Crystal; Symmetry; Case; Method; Remark; Result
TiPSe(001) surface; No. 71; 12.0 Å film; DFT-r2SCAN; -; electronic density of states near the Fermi level (within about 0.2 eV) 0.403 states/eV per atom
Ga2SnBi2(101) surface; No. 139; 7.5 Å film; DFT-r2SCAN; doubtful; electronic density of states near the Fermi level (within about 0.2 eV) 0.305 states/eV per atom
ordered Zr0.5Ti0.5Si2(100) surface; No. 51; 7.2 Å film; DFT-HSE06; -; electronic density of states near the Fermi level (within about 0.2 eV) 0.299 states/eV per atom
Zr3Fe2Rh; P4/mmm; (101) surface, 12.0 Å film; r2SCAN+rVV10; -; "electronic density of states near the Fermi level (within about 0.2 eV) 0.689 states/eV per atom; spin polarization near the Fermi level 7.67 %; highest spin magnetic moment among all atomic sites 2.886 Bohr magnetons"
YMnFeGe2(100) surface; No. 119; 5.8 Å film; DFT-PBEsol; -; "electronic density of states near the Fermi level (within about 0.2 eV) 0.829 states/eV per atom; spin polarization near the Fermi level -9.82 %; highest spin magnetic moment among all atomic sites 2.836 Bohr magnetons"
TiIn2(100) surface; No. 65; 8.5 Å film; DFT (LDA); -; electronic density of states near the Fermi level (within about 0.2 eV) 0.932 states/eV per atom
WRh4Pt4; No. 139; -; DFT-PBEsol; -; electronic density of states near the Fermi level (within about 0.2 eV) 0.943 states/eV per atom
VRu3; -; (111) thin film, about 9 Å thick, with Zn for the outermost Ru; DFT-HSE06; -; electronic density of states near the Fermi level (within about 0.2 eV) 0.477 states/eV per atom